Task: estimate the rVV10 result for Ge1 Mg1 O4 Sn2 [Pm].
Answer: density 4.715 g/cm³, mean distance to the nearest neighbour 2.067 Å, lattice constant a 5.939 Å, lattice constant b 3.984 Å, lattice constant c 6.136 Å and β of the conventional cell 104.9 °